DFT results

## SmCuCd (P-62m)
r2SCAN results
superconducting gap Δ neglecting 4f magnetic moments: 0.12 meV
London magnetic penetration depth with 4f moments neglected: 61 nm
ξ (no 4f moments): 520 nm
phonon-enhanced Sommerfeld coefficient: 7.5 mJ/(K² mol of formula units)
D(E_F) including both spins: 0.70 per eV per atom
ω_p: 4.0 eV

## TbCuSb2 (P4/nmm, No. 129)
r2SCAN results
superconducting gap Δ neglecting 4f magnetic moments: 0.035 meV
London magnetic penetration depth with 4f moments neglected: 46 nm
ξ (no 4f moments): 3600 nm
phonon-enhanced Sommerfeld coefficient: 4.1 mJ/(K² mol of formula units)
D(E_F) including both spins: 0.31 per eV per atom
ω_p: 5.1 eV

## Pr2InGe2 (P4/mbm, No. 127)
r2SCAN results
superconducting gap Δ neglecting 4f magnetic moments: 0.14 meV
spread in the superconducting gap Δ (no 4f moments): 59 %
London magnetic penetration depth with 4f moments neglected: 71 nm
ξ (no 4f moments): 520 nm
phonon-enhanced Sommerfeld coefficient: 7.3 mJ/(K² mol of formula units)
D(E_F) including both spins: 0.41 per eV per atom

## PrSn2 (Cmmm, No. 65)
r2SCAN results
superconducting gap Δ neglecting 4f magnetic moments: 0.071 meV
London magnetic penetration depth with 4f moments neglected: 54 nm
ξ (no 4f moments): 1500 nm
phonon-enhanced Sommerfeld coefficient: 4.1 mJ/(K² mol of formula units)
D(E_F) including both spins: 0.40 per eV per atom
ω_p: 4.4 eV

## NdNiSi2 (Cmcm)
r2SCAN results
superconducting gap Δ neglecting 4f magnetic moments: 0.048 meV
London magnetic penetration depth with 4f moments neglected: 50 nm
ξ (no 4f moments): 1900 nm
phonon-enhanced Sommerfeld coefficient: 5.3 mJ/(K² mol of formula units)
D(E_F) including both spins: 0.41 per eV per atom
ω_p: 4.7 eV